We ran linear response in PBEsol on SrZn$_{2}$ in P6/mmm, #191 and found that its λ$_{e}$-ph is 0.54.
We ran HSE06 hybrid DFT on RbCaI$_{3}$ in Cmcm, #63 and found that its calculated E$_{g}$ is 4.69 eV.
When CrNbN$_{2}$ in P6$_{3}$/mmc, #194 is calculated with HSE06 hybrid DFT, the calculated E$_{g}$ is 0.06 eV.
We ran r2SCAN meta-GGA on Ga$_{2}$PSe in P$\bar{3}$m1, #164 and found that its average electron effective mass is 0.13 m₀.
We ran r2SCAN meta-GGA on Na$_{2}$BaSn in Pmmn, #59 and found that its cell volume per atom is 36.0 Å^3/atom.
When RbCaBr3 in Pm-3m is calculated with r2SCAN+rVV10, the magnetic moment per atom is 0.00 μB per atom.
When ZrMo4Tc4 in I4/mmm is calculated with r2SCAN meta-GGA, the magnetic moment per atom is 0.00 μB per atom.
When GaTeF in Cmce, #64 is calculated with r2SCAN+rVV10, the magnetic moment per atom is 0.00 μB per atom.
We ran r2SCAN+rVV10 on BaSb$_{2}$ in P2$_{1}$/m, #11 and found that its magnetic moment per atom is 0.00 μB per atom.
We ran HSE06 hybrid DFT on Sr2ScHO3 in I4mm and found that its calculated E$_{g}$ (direct) is 5.72 eV.
When LiCo$_{2}$AlO$_{4}$ in Cmmm, #65 (element: Li) is calculated with harmonic phonons (r2SCAN+U, with PBEsol+U's Born charges), the square root of the one-axis MSD of lithium atoms at 0 K calculated with r²SCAN+U is 0.0985 angstrom and the square root of the one-axis MSD of lithium atoms at 298 K calculated with r²SCAN+U is 0.142 angstrom.
We ran r2SCAN, from the Fermi surface on ThCo$_{2}$Ir$_{3}$ in P6/mmm, #191 and found that its average Drude plasma frequency is 3.01 eV.
We ran r2SCAN meta-GGA on Sr$_{6}$CdH$_{12}$Br$_{2}$ in P$\bar{3}$, #147 and found that its D$_{calc}$ is 4.05 g/cm3 and its cohesive energy (E$_{coh}$) is 2.84 eV per atom.
When KAuTe in Pmma, #51 is calculated with DD-RSH-CAM with spin-orbit coupling, the calculated E$_{g}$ is 2.67 eV.
When CaSnS$_{2}$ in Pm, #6 is calculated with r2SCAN+rVV10, the magnetic moment per atom is 0.00 μB per atom.
When Ag4IBr4Cl in Cm is calculated with r2SCAN+rVV10, the magnetic moment per atom is 0.00 μB per atom.